Simulation summary

Task: estimate the HISS result for an O vacancy with added NH near the interface of amorphous SiO2 on amorphous InGaZnO4 (1.3 Å into the amorphous InGaZnO4 from interface 1) (remark: one site in one model; a lower structure may be missing; the passivant doesn't stay bonded at the defect; includes a wider rearrangement of the stack; not checked against measurements).
Answer: binding energy (positive if bound) relative to a free NH radical, charge +2 before and after 1.59 eV